Calculated properties

CuScGaO4 in P2/m
functional: DFT-r2SCAN
calculated band gap E_g: 0.48 eV

triclinic Sr2FeCrO8 in P-1, element: O
functional: DFT-r2SCAN
E_f(V_O) at the surface: 1.35 eV

rhombohedral Bi6UO12 in R-3
functional: DFT-r2SCAN
magnetic moment: 0.00 μB per atom

orthorhombic Cu3PS4 in Pmn21
functional: r²SCAN+rVV10
shear modulus: 39 GPa
modulus of elasticity in tension: 103 GPa